Simulation summary

compound	symmetry	case	method	remark	result
Sc-Pt-Sn compound ScPt2Sn	Fm-3m	(111) slab, a half layer of Sn termination above Pt	r2SCAN	-	work function φ 4.65 eV
Ba2GeS4	Pnma	iron-for-germanium substitution, at the chemical potential limit most favorable to the defect	r2SCAN+rVV10 with HSE06 band edges	The perfect crystal gains by a distortion that a defect or a carrier set off in another calculation, so it is probably unstable at 0 K, and these numbers are for the undistorted form	formation energy ΔE_f with the Fermi level at the center of the bandgap 0.04 eV
AgAuCl4 (silver tetrachloroaurate)	C2/c	cadmium-for-silver substitution, in equilibrium with the competing phases the host would decompose into	r2SCAN+rVV10 with HSE06 band edges	further charges may be stable	E_f(q = +1, E_F = E_VBM) -0.43 eV
Cu2CdGeTe2Se2	C2	(11-1) slab, CuSe termination above CuTe	r2SCAN+rVV10	-	work function φ 5.41 eV
Rh-In compound RhIn3	P4_2/mnm	-	r2SCAN	-	atomic volume 22.2 Å³/atom
ZnTe	F-43m	N on Te's site next to N on Te's site	r2SCAN	the host may rearrange around N_Te–N_Te(+2)	E(+2/−2) - E_VBM 0.36 eV
AlN (aluminium nitride)	-	interstitial lithium (Li_i) diffusion, q=+1	RPA+ on r2SCAN's orbitals	this method missed its lab check	ΔE_m ([0 0 1] direction) 1.45 eV
Sc2Te3 (scandium sesquitelluride)	Fddd	oxygen-for-tellurium substitution, 16e site, x = 0.38, y = 0.12, z = 0.12, in the growth limit that most favours the defect	r2SCAN+rVV10 with HSE06 band edges	-	formation energy ΔE_f with the Fermi level at the center of the bandgap 1.28 eV
chalcopyrite MgSnAs2	I-42d	lithium-for-magnesium substitution, at the chemical potential limit most favorable to the defect	r2SCAN+rVV10 with HSE06 band edges	-	E_f(q = 0, E_F = E_VBM) 1.20 eV; E_f(q = -1, E_F = E_VBM) 1.23 eV
AgAlTeSe	I2_12_12_1	(101) slab, Ag termination above Se, from the bulk band edges	r2SCAN+rVV10	-	ionization potential (IP) 5.65 eV
La-Ag-In compound LaAgIn2	Cmcm	(010) slab, Ag termination above 2 In	r2SCAN	-	isotropic part of the surface stress tensor (positive for tension) 0.7 N/m
zirconium titanium nitride Zr2Ti2N3	C2/m	(100) slab, a half layer of N termination above Zr	r2SCAN	-	vertical relaxation of surface nitrogen (negative towards the centre of the slab) -0.22 Å
Cu3PSe3S	Cm	-	r2SCAN	-	energy above the convex hull 11 meV per atom; cohesive energy of the solid 3.44 eV/atom; density 5.21 g/cm^3
Ba-Au-Ga compound Ba3Au4Ga4	Immm	(100) slab, Ba3Au4Ga4 termination above Ba3Au4Ga4	r2SCAN	-	vertical relaxation of surface gold (negative towards the centre of the slab) -0.11 Å
barium aluminum selenide BaAl2Se4	P4/nbm	(100) slab, 2 Se termination above BaAl2, from the bulk band edges	r2SCAN+rVV10	-	electron affinity 2.89 eV
MgS2O7 (magnesium disulfate)	P-1	(010) slab, a half layer of Mg termination above O, from the bulk band edges	HSE06	-	ionization potential (IP) 10.02 eV